Simulation summary

SnSe2 (tin diselenide), sheet, +2.4% equibiaxial in-plane strain / LDA / electron affinity 5.55 eV